Computed values

- Hf0.25Zr0.75O2:Y (Pca2₁, 6.25% cation-site substitution, 1.56% of O sites vacant for charge balance), fully relaxed, single Zr23Hf7Y2O63 SQS: HSE06 on r2SCAN+rVV10 geometries (remark: not checked against measurements) calculated E_gap (counting any defect levels) 4.91 eV
- α-cristobalite SiO2(101) surface, reconstructed and NH2-decorated, after 2.5 HF/nm² have adsorbed, 1.63 nm² surface cell: r2SCAN+rVV10 (remark: from a provisional projection; the surface is metastable, as it has a lower form) mean ICOHP per F-Si bond, added F with 1 Si neighbors -8.98 eV, ⟨ICOBI⟩(F–Si), added F, CN_Si = 1 0.66
- MgO (space group Fm-3m), Ti_Mg-V_Mg associate, in the q = 0 charge state: r2SCAN Bader partial charge q on one magnesium atom lying 4.3 Å from the defect center 1.67 e
- HCO on CO/Ir(211) at a precoverage of 9.1 CO/nm², surface cell area 1.09 nm²: rev-vdW-DF2 total net Bader charge summed over the adsorbate atoms -0.22 e, ΔWF on adsorption -0.09 eV, top harmonic vibrational frequency of the adsorbed species 2891 cm^-1
- polar orthorhombic (Pca21) Hf0.5Zr0.5O2 with Sc on 12.5% of the cation sites and compensating vacancies on 3.12% of the O sites, (111) film at 0% biaxial strain, one quasi-random Hf14Zr14Sc4O62 cell, uniform polarization reversal through the tetragonal structure: HSE06 on r2SCAN+rVV10 geometries calculated E_gap (at the transition state) 5.45 eV
- amorphous In-Ga-Zn oxide (In:Ga:Zn = 1:1:2), Zn atom (bonded to 4 O; 3.52 Å from the defect) at an O vacancy holding two H (charge +2; as one H on metal and a hydroxyl; the missing O was bonded to 1 In, 1 Ga and 2 Zn; nearest metals Zn at 2.0 Å, Zn at 2.0 Å, In at 2.2 Å, Ga at 2.4 Å and Zn at 3.4 Å): r2SCAN (remark: not checked against measurements; a learned potential made the glass; without the cell's charged background, about 0.2 eV higher per unit of positive charge; with the core hole its sign may differ) initial-state zinc 1s core-electron binding energy minus its mean value in the film without defects -0.33 eV, initial-state Zn 1s core-level binding energy shift relative to the same atom in the defect-free structure -0.01 eV
- rearranged form of amorphous HfO2 with F, then modified (added HF: 6.7 per nm²), recoil ejection of HfF5 from the surface, kick along the outward normal to the group HfF5 as a whole with ligands that it shared with its neighbours, which has 2 Hf-F and 3 F-Hf bonds to the surface and whose Hf lies 1.62 Å below the highest atom, 1.19 nm² cell at 0 K, one trajectory after a recoil of 12.83 eV: r2SCAN molecular dynamics (remark: may be off, as the trajectory didn't conserve energy well; a learned potential made the glass) potential energy change at 148.3 fs 5.51 eV, potential energy change at 172.3 fs 5.50 eV, potential energy change at 197.8 fs 5.53 eV, potential energy change at 223.3 fs 5.97 eV, potential energy change at 248.8 fs 6.12 eV, potential energy change at 274.3 fs 6.37 eV
- hcp Ru (11-21)[1-100] symmetrical tilt grain boundary containing Ni, substitutional at Ru site, 4.77 solute atoms/nm²: PBEsol + Landauer transport (remark: the same calculation in r2SCAN missed its lab check on pure metals' clean boundaries; may not be converged) RA_doped − RA_clean 0.046 fΩ m², area-specific resistance 0.443 fΩ m², 1 − T̄ (T̄ = mean electron transmission probability) 41.0 %, areal Landauer conductance 0.9236 ×10¹⁵ S/m²
- Si–Si bond scission by aqueous OH⁻ in Si(OH)3-Si(SiH3)2GeH3 (SiGe cluster model), associative attack at 1 molar etchant, with 3 more water molecules included explicitly: ωB97M-V/SMD//B3LYP-D4 (remark: this method missed its lab check) reactant complex (RC) electronic energy relative to infinitely separated reactants -104.1 kJ mol⁻¹, electronic energy ΔE of transition state 1 (hydrogen transfer and Si–O bond formation) referenced to the free reactants -47.8 kJ mol⁻¹, electronic energy of intermediate 1 (adduct) referenced to the infinitely separated reactants -80.5 kJ mol⁻¹, electronic energy at the second saddle point (breaking Si···Si bond) with the separated reactants taken as zero -80.9 kJ mol⁻¹, electronic energy of the second intermediate (bond cleaved, new group on the central atom) relative to the separated reactants -136.7 kJ mol⁻¹, TS3 electronic energy (H transfer, vs. free reactants) -95.2 kJ mol⁻¹
- (0001)-oriented wurtzite-type Al0.86Sc0.14N between W-terminated WN(0001) electrodes at zero bias, 8-cation-plane film, minority cations ordered in zigzag chains, NiAs-prototype WN strained to the film's in-plane lattice, idealized abrupt single-domain geometry, layer index increasing along P: r2SCAN+rVV10 (remark: not checked against measurements) out-of-plane polar cation–anion displacement in cation layer 7 0.58 angstrom, out-of-plane polar cation–anion displacement in cation layer 8 0.62 angstrom
- bare Au(111), ordered monolayer of the carboxylic acid C3H6O2 (R-COOH → RCOO* + ½ H2, R = ethyl), 5.49 molecules per nm², 2 per cell: r2SCAN+rVV10 on rev-vdW-DF2 geometries (remark: this kind of calculation missed its lab check; such changes were mostly too negative; without the herringbone reconstruction) work function shift relative to the uncoated surface -0.73 eV
- Si-substituted Pbca Hf0.75Zr0.25O2 (antipolar orthorhombic), Si/(all cations) = 3.12%, fully relaxed, single Hf23Zr8SiO64 SQS: r2SCAN+rVV10 (remark: not checked against measurements) pseudocubic lattice parameter, shortest axis 4.991 angstrom, intermediate pseudocubic lattice constant 5.055 angstrom, longest edge of the pseudocubic cell 5.213 angstrom
- heavily Tl-doped Si3Ge (P-4m2) with 6.25% substitution on the Ge sublattice (7.5×10²⁰ cm⁻³), non-SOC calculation, ordered alloy host at its undoped r2SCAN lattice constants, periodic neutral impurity array: HSE06 on r2SCAN geometries (remark: this method missed its lab check) calculated energy gap change of the dopant-free host with an equal number of holes in a homogeneous neutralizing background -0.022 eV, optical mass of the pristine host at the same hole density with compensating jellium 0.343 mₑ, unscreened plasmon energy of the undoped host at matched hole density in a homogeneous neutralizing background 1.74 eV
- bare, unpassivated (110) InP, O atom (bonded to Ru, and to In of the surface; one of 2 alike) of intact adsorbed RuO4, 0.68 nm⁻² coverage: PBEsol ΔSCF on r2SCAN+rVV10 geometries (remark: its lab check passed, but had no case like this; partly dissociated, with a bond stretched by over 18%; at best metastable, as a reacted form is lower; less sure, as electrons probably drifted into a level that the hole pulls down) binding energy Eb of the oxygen 1s level with respect to the vacuum level of the surface without adsorbates (calibrated to one measured line) 535.08 eV
- amorphous Al2O3 bearing 7.2 OH groups per square nanometer, F atom (in a molecule with no bond to the surface; bonded to C; F-C 1.31 Å; one of 4 alike) of intact adsorbed hexafluorobutadiene, 0.90 nm⁻² coverage: HSE06 ΔSCF on r2SCAN+rVV10 geometries (remark: its lab check passed, but had no case like this; one small patch, and a learned potential made the glass; the surface is metastable, as it has a lower form) binding energy Eb of the fluorine 1s level with respect to the vacuum level of the surface without adsorbates (calibrated to one measured line) 693.51 eV
- gaseous GaH2(hmds), name: (bis(trimethylsilyl)amido)dihydridogallium: ωB97M-V without VV10//ωB97X-D3(BJ) total dipole moment 0.21 D